Calculated properties

Calculations on In$_{2}$BrI [Amm2, #38] with DFT (PBEsol) yield a formation energy of -0.65 eV per atom.
With DFT (PBEsol), we obtain for HfTi2N3 [I4/mmm] a formation energy of -1.94 eV per atom.
Calculations on a freestanding sheet of indium gallium selenide (InGaSe$_{2}$) [P6$_{3}$mc, #186] (1L nanosheet) with SevenNet-l3i5+D3(BJ) (machine-learned potential) yield a formation energy of -0.43 eV per atom.
Calculations on Si$_{3}$GeO$_{8}$ [P$\bar{4}$m2, #115] with DFT (PBEsol) (remark: doubtful: it includes the strain energy of another functional's geometry) yield a formation energy of -2.42 eV per atom.
With PET-MAD-S 1.6 (machine-learned potential), we obtain for Ta$_{2}$AsP [Imm2, #44] a formation energy of -0.82 eV per atom.
Calculations on calcium zinc silicide (CaZn$_{2}$Si$_{2}$) [Imm2, #44] with SevenNet-0 (machine-learned potential) yield a formation energy of -0.23 eV per atom.
In the lab, NiSi2 (Fm-3m) shows a formation enthalpy of -92.9 kJ/mol, or -0.321 eV/atom (298 K). With DFT (r2SCAN), we obtain for fluorite-type NiSi$_{2}$ (remark: doubtful: it includes the strain energy of another functional's geometry) a formation energy of -0.34 eV per atom.
As measured, CdSO4 (Pmn21) has a formation enthalpy of -927.2 kJ/mol, or -1.6016 eV/atom (298 K). With DFT (PBEsol), we obtain for alpha-CdSO₄ [Pmn2₁, no. 31] a formation energy of -1.44 eV per atom.
Calculations on NaGaSi$_{2}$O$_{6}$ [C2/c, #15] with PBEsol+D3(BJ) (remark: doubtful: it includes the strain energy of another functional's geometry) yield a formation energy of -2.53 eV per atom.
With DFT (PBE), we obtain for Ni2CuSn [Ama2] a formation energy of -0.07 eV per atom.
With PBE+D3(BJ), we obtain for MoSeTe [P$\bar{3}$m1, #164] a formation energy of -0.46 eV per atom.
Calculations on InGa2Al3P6 [Cm] with MS2 (remark: doubtful: it includes the strain energy of another functional's geometry) yield a formation energy of -0.55 eV per atom.
Calculations on In3GaAl2As2Sb4 [Cm] with revPBE (remark: doubtful: it includes the strain energy of another functional's geometry) yield a formation energy of -0.20 eV per atom.
Calculations on silver titanium sulfide (Ag$_{4}$TiS$_{4}$) [I$\bar{4}$2m, #121] with DFT (PBEsol) yield a formation energy of -0.48 eV per atom.
With DFT (r2SCAN), we obtain for CdZnNbVO$_{7}$ [P1, #1] (remark: doubtful: it includes the strain energy of another functional's geometry) a formation energy of -2.23 eV per atom.
With DFT (LDA), we obtain for strontium gold oxide (SrAu$_{2}$O$_{4}$) [I4$_{1}$/a, #88] (remark: doubtful: it includes the strain energy of another functional's geometry) a formation energy of -1.38 eV per atom.
Calculations on W3MoS8 [Cm] with DFT (LDA) (remark: doubtful: it includes the strain energy of another functional's geometry) yield a formation energy of -1.05 eV per atom.
In the lab, KO3Br (R3m) shows a formation enthalpy of -360.2 kJ/mol (298 K). Calculations on KO3Br [R3m] with DFT (r2SCAN) yield a formation energy of -0.70 eV per atom.
Calculations on Ga2SeS [R3m] with r2SCAN+D3(BJ) (remark: doubtful: it includes the strain energy of another functional's geometry) yield a formation energy of -0.73 eV per atom.
With optB88-vdW, we obtain for titanium aluminum oxide (TiAl$_{3}$O$_{6}$) [R3, #146] (remark: doubtful: it includes the strain energy of another functional's geometry) a formation energy of -3.37 eV per atom.
With DFT (r2SCAN), we obtain for SnSiO$_{4}$ [C222$_{1}$, #20] (remark: doubtful: it includes the strain energy of another functional's geometry) a formation energy of -2.24 eV per atom.
Calculations on HfZrGeSiO$_{8}$ [I$\bar{4}$, #82] with MACE-MPA-0 (machine-learned potential) yield a formation energy of -2.98 eV per atom.
Calculations on titanium niobium carbide (TiNbC) [P3m1, #156] with SevenNet-l3i5 (machine-learned potential) yield a formation energy of -0.60 eV per atom.
With DFT (LDA), we obtain for K$_{4}$Mg$_{4}$Sb$_{3}$As [I4mm, #107] a formation energy of -0.69 eV per atom.